Simulation summary

At the PET-MAD-S 1.6 (machine-learned potential) level, Rb2LaBiTe4 (space group #10) shows a volume of 40.0 Å³/atom.
At the PET-OMat-S+D3(BJ) (machine-learned potential) level, Be2SnZn2Se5 (space group Imm2) (remark: without LO-TO splitting) shows a top optical phonon of 552 cm-1.
According to HSE06, Ge3S2SeTe3 (space group R3) has a calculated band gap of 0.00 eV.
According to AM05, ordered Zn0.25Cd0.75CN2 (space group #166) has a hole mass (harmonic mean over directions) of 0.741 m_e.